Simulation summary

Calculations on the (100) surface of Ni5In [Cmmm] (7.3 Å film) with GAM yield a total magnetic moment per atom of 0.36 μB per atom.
With AM05, we obtain for monoclinic wolframite-type copper(II) tungstate(001) surface (slab thickness = 7.5 Å) (remark: not the ground state; doubtful: the smearing may have much effect on the result) a total magnetic moment per atom of 0.00 μB per atom.
With r2SCAN meta-GGA, we obtain for RuCoNiAl(100) surface [I-4m2, No. 119] (slab thickness = 7.2 Å) a total magnetic moment per atom of 0.86 μB per atom.
Calculations on NaCl-type erbium monosulfide with PBEsol+SOC (remark: not the ground state) yield a total magnetic moment per atom of 1.08 μB per atom.
With HSE06 hybrid DFT, we obtain for CoPt4Ni [P4/mmm] a total magnetic moment per atom of 0.72 μB per atom.
With r2SCAN meta-GGA, we obtain for RuCoNi [C2/m, No. 12] a total magnetic moment per atom of 1.05 μB per atom.
With r²SCAN+rVV10, we obtain for the (110) surface of TaMn4Al3 [P4/mmm] (6.3 Å film) a total magnetic moment per atom of 1.53 μB per atom.
Calculations on the (001) surface of Fe4Pd4Ni [I4/mmm] (5.4 Å film) with r²SCAN+rVV10 yield a total magnetic moment per atom of 1.63 μB per atom.
Calculations on Ni7Zn3 [C2/m, No. 12] with HSE12s (remark: doubtful: the run may have ended in a false, metastable or unconverged electronic or spin state) yield a total magnetic moment per atom of 0.56 μB per atom.
Calculations on iron metagermanate clinopyroxene [C2/c, No. 15] with EV93 yield a total magnetic moment per atom of 0.80 μB per atom.
With r2SCAN meta-GGA, we obtain for RbCaVCl6 [P312, No. 149] a total magnetic moment per atom of 0.22 μB per atom.
With PBEsol+SOC, we obtain for the (311) surface of CmO2 [Fm-3m] (9.7 Å film) a total magnetic moment per atom of 1.86 μB per atom.